Computed values

## monoclinic MoO₂(TeO₃) in P2₁/c, No. 14
r²SCAN+rVV10 results
calculated hydrostatic deformation potential of the lowest direct gap (dE/d ln V): 6.38 eV
bulk modulus: 35.9 GPa

## rhombohedral CaSnS₃ in R3̄, No. 148
DFT-r2SCAN results
calculated hydrostatic deformation potential of the lowest direct gap (dE/d ln V): -1.53 eV
bulk modulus: 62.5 GPa

## monoclinic bismuth niobate in C2/c, No. 15
DFT-r2SCAN results
calculated hydrostatic deformation potential of the lowest direct gap (dE/d ln V): -2.91 eV
bulk modulus: 108 GPa

## monoclinic CaLa₂CoO₆ in P2₁/c, No. 14
r²SCAN+U results
calculated hydrostatic deformation potential of the lowest direct gap (dE/d ln V): 1.95 eV
logarithmic volume derivative of the magnetic moment: 1.74
bulk modulus: 144 GPa

## ZnMnCr4Te8 in F-43m
r²SCAN+rVV10 results
calculated hydrostatic deformation potential of the lowest direct gap (dE/d ln V): -1.65 eV
logarithmic volume derivative of the magnetic moment: 0.45
bulk modulus: 59.1 GPa

## Ca2GeS4 in Pnma
r²SCAN+rVV10 results
calculated hydrostatic deformation potential of the lowest direct gap (dE/d ln V): -0.70 eV
bulk modulus: 45.4 GPa

## hexagonal Y(ClO₄)₃ in P6₃/m, No. 176
DFT-r2SCAN results
calculated hydrostatic deformation potential of the lowest direct gap (dE/d ln V): -2.94 eV
bulk modulus: 31.8 GPa

## monoclinic Ni₂Te₃O₈ in C2/c, No. 15
r²SCAN+U results
calculated hydrostatic deformation potential of the lowest direct gap (dE/d ln V): 1.60 eV
logarithmic volume derivative of the magnetic moment: 0.03
bulk modulus: 57.1 GPa

## tetragonal MnGaAlSe₄ in I4̄, No. 82
r²SCAN+rVV10 results
calculated hydrostatic deformation potential of the lowest direct gap (dE/d ln V): 1.24 eV
logarithmic volume derivative of the magnetic moment: 0.05
bulk modulus: 41.0 GPa

## Gd2Si4CN6 in P21/c
DFT-r2SCAN results
calculated hydrostatic deformation potential of the lowest direct gap (dE/d ln V): -3.50 eV
logarithmic volume derivative of the magnetic moment: 0.02
bulk modulus: 174 GPa

## tetragonal CsNa₂CuO₂ in I4/mmm, No. 139
DFT-r2SCAN results
calculated hydrostatic deformation potential of the lowest direct gap (dE/d ln V): -0.20 eV
bulk modulus: 41.6 GPa

## tetragonal SrGe₂P₂ in P4₂mc, No. 105
DFT-r2SCAN results
calculated hydrostatic deformation potential of the lowest direct gap (dE/d ln V): 3.26 eV
bulk modulus: 55.9 GPa

## 1T-platinum disulfide
r²SCAN+rVV10 results
calculated hydrostatic deformation potential of the lowest direct gap (dE/d ln V): 3.38 eV
bulk modulus: 23.7 GPa

## NiFeS4 in P21/c
DFT-r2SCAN results
calculated hydrostatic deformation potential of the lowest direct gap (dE/d ln V): 1.62 eV
logarithmic volume derivative of the magnetic moment: 1.28
bulk modulus: 116 GPa

## hexagonal Li₁₀N₃Br in P6̄m2, No. 187
DFT-r2SCAN results
calculated hydrostatic deformation potential of the lowest direct gap (dE/d ln V): -0.23 eV
bulk modulus: 44.5 GPa

## orthorhombic Ba₂Pb₂YCu₃O₈ in P222₁, No. 17
DFT-r2SCAN results
calculated hydrostatic deformation potential of the lowest direct gap (dE/d ln V): -2.87 eV
logarithmic volume derivative of the magnetic moment: 0.18
bulk modulus: 90.4 GPa